HSE predicts that Ba(ClO₄)₂ in #70 has a computed minimum direct energy gap of 8.12 eV.

r²SCAN predicts that NiAs-type AuSn has a total magnetic moment per atom of 0.00 μB/atom.